| Compound | Symmetry | observed | Functional | Formation energy [eV atom⁻¹] |
|---|---|---|---|---|
| Tm$_5$S$_7$ | #12 | - | DFT (r2SCAN) | -2.38 |
| BaZnMnF$_6$ | #149 | - | r2SCAN+U | -3.24 |
| NaSn$_2$IBr$_4$ | #12 | - | r2SCAN+rVV10 | -0.99 |
| Sr$_5$PtAg | #11 | - | DFT (r2SCAN) | -0.36 |
| Ni$_3$PtSi$_4$ | #6 | - | DFT (r2SCAN) | -0.52 |
| Cs$_3$NbH$_8$ | #8 | - | DFT (r2SCAN) | -0.25 |
| CrCo$_2$ | #63 | - | DFT (r2SCAN) | 0.21 |
| Zr$_2$Pt$_4$Zn$_3$ | #12 | - | DFT (r2SCAN) | -0.84 |
| CdTcF$_6$ | #148 | - | DFT (r2SCAN) | -2.48 |
| Y$_2$PtGe$_2$ | #12 | - | DFT (r2SCAN) | -1.11 |
| KNa$_4$Ag$_3$F$_{12}$ | #204 | - | DFT (r2SCAN) | -2.17 |
| KCa$_2$PuO$_6$ | #146 | - | DFT (r2SCAN) | -2.74 |
| MgAg$_2$Zn$_3$ | #12 | - | DFT (r2SCAN) | -0.07 |
| ScTi2Al | Cmcm | - | DFT (r2SCAN) | -0.22 |
| Cu$_2$Al | #63 | Cu2Al (γ): formation enthalpy -68.9 kJ/mol, or -0.238 eV/atom | DFT (r2SCAN) | -0.22 |
| Ca$_2$Zn$_3$Si | #69 | - | DFT (r2SCAN) | -0.38 |
| K$_3$HBrCl | #11 | - | r2SCAN+rVV10 | -1.50 |
| CuGaSn | #166 | - | DFT (r2SCAN) | 0.01 |
| La6ScAg5 | Cmmm | - | DFT (r2SCAN) | -0.18 |
| Ca$_3$Au$_2$Zn$_4$ | #12 | - | DFT (r2SCAN) | -0.52 |
| Ta$_2$Nb | #164 | - | DFT (r2SCAN) | -0.01 |
| LaCu$_{13}$ | #226 | - | DFT (r2SCAN) | -0.08 |
| Zr$_2$TeSe$_3$ | #12 | - | r2SCAN+rVV10 | -1.44 |
| Mg2In3Bi | P-1 | - | DFT (r2SCAN) | -0.10 |
| KNiUS$_3$ | #63 | - | DFT (r2SCAN) | -1.48 |
| YbZr$_2$F$_{11}$ | #72 | - | DFT (r2SCAN) | -4.06 |
| Ca3NbAs3O | Pnma | - | DFT (r2SCAN) | -1.65 |
| NaLi2BiBr6 | R3 | - | r2SCAN+rVV10 | -1.37 |
| Au$_2$NiAl | #123 | - | DFT (r2SCAN) | -0.24 |
| LaCuZn2Al | Imm2 | - | DFT (r2SCAN) | -0.37 |
| NaBeN | #64 | - | DFT (r2SCAN) | -0.75 |
| Pr$_{10}$C$_4$Br$_{15}$ | #2 | - | r2SCAN+rVV10 | -1.73 |